1. C diffusion along the Σ13 (320)[001] symmetric tilt grain boundary in fcc Cu: RPBE (remark: the same calculation in r2SCAN missed its lab check) segregation energy referenced to the solute's lowest-energy site in bulk Cu (negative values favor segregation) -0.50 eV